Calculated properties

[r2SCAN] Cu1 Ge2 Ni3 [Imma]: mean Bader charge on nickel atoms = -0.13 e, mean Bader charge on copper atoms = 0.10 e, mean Bader charge on germanium atoms = 0.14 e